According to LDA+U, a Vac_N[0] center in K2NaCoN6O12 (Fm-3, No. 202) (cell size N_atoms = 44) has a M_tot per cell of 1 Bohr magnetons and a largest local spin magnetic moment μ_spin of 0.500 Bohr magnetons.
According to MS0, LaY3Hf3 (Amm2, No. 38) has an electronic density of states near the Fermi level (within about 0.4 eV) of 1.380 states/eV per atom and an energy of mixing ΔE_mix (reference states: Y4Hf3 and La4Hf3, both in space group I4/mmm) of 3.346 meV/atom.
At the HSE06 level, Sc2Se3 (Fddd, No. 70) shows a calculated band-gap energy of 1.46 eV. Experimentally, Sc2Se3 (Fddd) has a band gap of 2.13 eV.
According to r2SCAN, the (010) surface of In4PAs3 (Cm) (4.3 Å film) has an ionization potential (IP) of 5.40 eV.
At the r²SCAN+SOC level, the (001) surface of LaIr4Ge6 (I-42m, No. 121) (8.9-Å-thick slab) shows a surface energy of 1.17 J/m^2.
According to HSE06, the (001) surface of Co2Ni (I4_1/amd, No. 141) (10.3-Å-thick slab) has an E_vac − E_F of 4.42 eV.
At the PBEsol level, the (110) surface of Ca2Ta2O7 (C2/m, No. 12) (16.3-Å-thick slab) shows an EA of 2.57 eV.
At the r2SCAN level, the (10-10) surface of Mg3RhCu2 (P-3m1, No. 164) (3.8-Å-thick slab) shows an electronic density of states near the Fermi level (within about 0.2 eV) of 0.485 states/eV per atom.
At the PBEsol+SOC level, the (100) surface of NpNi2Ge2 (I4/mmm, No. 139) (6.0-Å-thick slab) (remark: not the ground state; doubtful) shows an electronic density of states near the Fermi level (within about 0.2 eV) of 1.813 states/eV per atom, a largest local spin magnetic moment μ_spin of 3.609 Bohr magnetons and a magnitude of the largest atomic orbital magnetic moment of 4.007 Bohr magnetons.
According to rev-vdW-DF2, a Zr_Hf center in HfTiNiSi2 (I-4m2, No. 119) (1 out of 5) (remark: doubtful: it includes the strain energy of another functional's geometry) has a ΔE_sub of -0.33 eV.
According to PET-OMat-S (machine-learned potential), FePt5 (P4/mmm, No. 123) has a V/N of 15.1 Å³ per atom.
At the r²SCAN+D3(BJ)-ATM level, SrAs3 (C2/m, No. 12) shows an electronic density of states near the Fermi level (within about 0.4 eV) of 0.089 states/eV per atom.
At the r2SCAN level, the (110) surface of Heusler Zr2TiAl (7.2-Å-thick slab) shows a surface energy of 1.74 J/m^2.
According to SevenNet-0 (machine-learned potential), Hf2Ti2BiSb (I4mm) has a V/N of 21.1 Å³ per atom.
At the PBEsol+D3(BJ) level, a Vac_P[0] center (site 1 of 3) in Ga6N2P3As (P3m1, No. 156) (cell size N_atoms = 36) shows a calculated gap between the highest occupied and lowest unoccupied levels of 0.000 eV.
At the BLYP level, the (001) surface of LaBiO4 (C2/c, No. 15) (6.2-Å-thick slab) shows an EA of 4.34 eV.
According to PBEsol, Ti3Nb2Al2C3 (R-3m, No. 166) has an electronic density of states near the Fermi level (within about 0.4 eV) of 0.354 states/eV per atom.
At the r²SCAN+D4 level, the (010) surface of InGa3N3As (Cm, No. 8) (5.2-Å-thick slab) shows an ionization potential (IP) of 5.41 eV.
At the r2SCAN level, an Ag_Ti center in Ti3Se4 (P6_3/m, No. 176) (1 out of 12) shows a ΔE_sub of 3.01 eV.
According to r²SCAN+rVV10, a Bi_S center (next to 3 Pt) in Sn2PtS2Se4 (P3m1, No. 156) (1 out of 8) has a unit-cell edge length a of 3.770 Å, a c of 17.34 Å, a ⟨d⟩ from the doped site to its 3 NNs of 2.738 Å and a lattice volume change on a per-atom basis of 0.726 %.
At the BEEF-vdW level, Mn3NiSn8 (P422) (remark: not the ground state) shows an electronic density of states near the Fermi level (within about 0.4 eV) of 0.702 states/eV per atom, a spin polarization near E_F of -30.06 % and a largest local spin magnetic moment μ_spin of 3.346 Bohr magnetons.
According to HISS+SOC, a 2D sheet of Bi5SbS4Te5 (Cm, No. 8) (2L) has an ionization potential (IP) of 6.02 eV.
At the PBEsol level, Co substituting for Fe (site 1 of 2) in TaFe2Pt (I-4m2) (1 in 18) shows a unit-cell edge length a of 3.718 Å, a c of 7.795 Å, a ⟨d⟩ from the doped site to its 12 NNs of 2.664 Å and a lattice volume change on a per-atom basis of -0.136 %.
At the PBEsol level, K2ThAu2Te4 (C2/m, No. 12) shows a unit-cell edge length a of 16.77 Å, a cell length b of 4.541 Å and a c of 8.195 Å.